DFT results

formula	symmetry	case	experiment	method	remark	result
wurtzite BP	-	ε_biax = +0.8% in the (11-20) plane	-	GGA-PBE	-	hole effective mass (harmonic mean over directions) 0.364 m_e
Zn2STe	R3m	-	-	PBE+U	-	hole effective mass (harmonic mean over directions) 0.236 m_e
tetragonal BaBe2N2	I4/mcm	-	-	GGA-PBEsol	doubtful	hole effective mass (harmonic mean over directions) 1.977 m_e
CuAu-ordered GaAlN2	P-4m2	+2.4% biaxial strain in the (001) plane	-	LAK	-	hole effective mass (harmonic mean over directions) 0.581 m_e; ΔE vs. the undeformed cell 9.892 meV/atom; average in-plane normal stress (+ tensile, − compressive) 6.390 GPa
antifluorite Li2Se	-	under 4 GPa	-	vdW-DF-cx	-	hole effective mass (harmonic mean over directions) 0.561 m_e
rocksalt SrO	-	-	-	PBEsol+D3	-	hole effective mass (harmonic mean over directions) 0.794 m_e
rhombohedral ScAlN2	R3m	under uniaxial strain of +0.8% in the [1-100] direction	-	GGA-PBEsol	doubtful	hole effective mass (harmonic mean over directions) 2.141 m_e
antifluorite Rb2Se	Fm-3m	-	-	WC	doubtful	hole effective mass (harmonic mean over directions) 2.393 m_e
ScYN2	R3m	-	-	MS2	doubtful	hole effective mass (harmonic mean over directions) 1.631 m_e
antifluorite Na2Se	-	under 2 GPa	-	GGA-PBEsol	doubtful	hole effective mass (harmonic mean over directions) 0.727 m_e
α-GeTe	R3m	+2% biaxial strain in the (0001) plane	GeTe (R3m): hole mass = 0.3 m_e (2e+20 carriers per cm³, density-of-states)	r²SCAN	-	hole effective mass (harmonic mean over directions) 0.216 m_e; ΔE vs. the undeformed cell 6.118 meV/atom; average in-plane normal stress (+ tensile, − compressive) 1.794 GPa
rhombohedral CdBeSSe	R3m	-	-	MS2	-	hole effective mass (harmonic mean over directions) 0.447 m_e
rock-salt CaS	Fm-3m	-	-	rSCAN	-	hole effective mass (harmonic mean over directions) 0.514 m_e
rhombohedral KNbO3	R3m	-	-	GGA-PBEsol	doubtful	hole effective mass (harmonic mean over directions) 1.586 m_e
half-Heusler TiNiSn	F-43m	at 5 GPa	-	WC	-	hole effective mass (harmonic mean over directions) 0.964 m_e
rock-salt BaTe	Fm-3m	+1% biaxial strain in the (110) plane	-	GGA-PBEsol	-	hole effective mass (harmonic mean over directions) 0.367 m_e; arithmetic mean of the Voigt and Reuss shear moduli 17.47 GPa; polycrystalline Young's modulus (Hill) 43.99 GPa; ΔE vs. the undeformed cell 1.409 meV/atom; average in-plane normal stress (+ tensile, − compressive) 0.576 GPa
tetragonal GaAl2N3	I4/mmm	under uniaxial strain of +2% in the [100] direction	-	GGA-PBEsol	doubtful	hole effective mass (harmonic mean over directions) 0.699 m_e
GeSiO4	Cmmm	on the lattice of SnSiO4	-	r²SCAN	-	hole effective mass (harmonic mean over directions) 1.433 m_e
tetragonal InAlP2	P-4m2	-	-	LDA	-	hole effective mass (harmonic mean over directions) 0.236 m_e
tetragonal Cd3S2Se	I-4m2	-	-	PBEsol+D3(BJ)	-	hole effective mass (harmonic mean over directions) 0.220 m_e
trigonal CaAlSiH	P3m1	ε_biax = -3% in the (0001) plane	-	GLLB-SC	-	hole effective mass (harmonic mean over directions) 0.494 m_e
rhombohedral CuInS2	R-3m	-	CuInS2 (roquesite, I-42d): hole mass = 1.3 m_e (Hall effect)	GGA-PBE	doubtful	hole effective mass (harmonic mean over directions) 0.788 m_e
wurtzite ZnO	P63mc	+2.4% biaxial strain in the (0001) plane	unstrained ZnO (wurtzite, P63mc): hole mass = 0.59 m_e	WC	-	hole effective mass (harmonic mean over directions) 0.389 m_e; ΔE vs. the undeformed cell 7.994 meV/atom; average in-plane normal stress (+ tensile, − compressive) 4.684 GPa
trigonal BaMg2P2	P-3m1	-	-	GGA-PBE	-	hole effective mass (harmonic mean over directions) 0.351 m_e
tetragonal Zn2SeTe	P-4m2	under uniaxial strain of +3% in the [001] direction, other dimensions fixed	-	GGA-PBEsol	-	hole effective mass (harmonic mean over directions) 0.171 m_e; ΔE vs. the undeformed cell 4.967 meV/atom; longitudinal stress in uniaxial tension (+) or compression (−) 2.282 GPa
tetragonal InAl2N3	I-4m2	-	-	GGA-PBE	-	hole effective mass (harmonic mean over directions) 0.509 m_e
zincblende AlAs	F-43m	under uniaxial strain of -3% in the [111] direction	-	LDA	-	hole effective mass (harmonic mean over directions) 0.247 m_e; ΔE vs. the undeformed cell 8.468 meV/atom; longitudinal stress in uniaxial tension (+) or compression (−) -4.027 GPa
trigonal Ga2InP3	P3m1	-	-	GGA-PBE	-	hole effective mass (harmonic mean over directions) 0.172 m_e
rock-salt CaTe	Fm-3m	at 1 GPa	-	rev-vdW-DF2	-	hole effective mass (harmonic mean over directions) 0.310 m_e
spinel MgRh2O4	-	-	-	GGA-PBE	-	hole effective mass (harmonic mean over directions) 2.801 m_e
KMgAs	P4/nmm	-	-	revTPSS	doubtful	hole effective mass (harmonic mean over directions) 0.668 m_e
trigonal YScGaN3	P3m1	-	-	GGA-PBEsol	-	hole effective mass (harmonic mean over directions) 0.629 m_e